First-principles data

[r2SCAN+U] RbCrMo₂O₈ (space group P3̄, No. 147): conduction-band effective mass = 2.40 m₀
[r2SCAN+rVV10] Ac₂GeI₂ (space group R3̄m, No. 166): conduction-band effective mass = 0.48 m₀
[r2SCAN+rVV10] C₁₂H₁₄CdCl₄N₂ (space group P2₁/c, No. 14): conduction-band effective mass = 8.60 m₀
[r2SCAN+rVV10] TlSbSe₂ (space group P2₁/m, No. 11): conduction-band effective mass = 0.18 m₀
[DFT (r2SCAN)] FrTlF3 (space group Fm-3m): conduction-band effective mass = 0.75 m₀
[r2SCAN+U] Sr₂Mn(PO₄)(P₂O₇) (space group P2₁/c, No. 14): conduction-band effective mass = 2.90 m₀
[DFT (r2SCAN)] La2W3O12 (space group C2/c): conduction-band effective mass = 2.40 m₀
[r2SCAN+rVV10] Sr₆Bi₂PN (space group P2₁/c, No. 14): conduction-band effective mass = 0.14 m₀
[r2SCAN+U] MnH₂Se₂O₈ (space group P2₁/c, No. 14): conduction-band effective mass = 0.59 m₀
[DFT (r2SCAN)] BeSnN₂ (space group Pna2₁, No. 33): conduction-band effective mass = 0.24 m₀
[r2SCAN+rVV10] CsTlCuCl₆ (space group C2, No. 5): conduction-band effective mass = 10.00 m₀
[DFT (r2SCAN)] NaFeSe₂ (space group C2/c, No. 15): conduction-band effective mass = 5.10 m₀
[r2SCAN+rVV10] Y₂CuInTe₄ (space group Cmcm, No. 63): conduction-band effective mass = 0.51 m₀
[DFT (r2SCAN)] CsInO2 (space group I-42d): conduction-band effective mass = 0.37 m₀
[DFT (r2SCAN)] Ca₄Ta₂O₉ (space group P6₃/m, No. 176): conduction-band effective mass = 2.20 m₀
[r2SCAN+rVV10] C₁₂H₁₁F₃N₆ (space group P1̄, No. 2): conduction-band effective mass = 15.00 m₀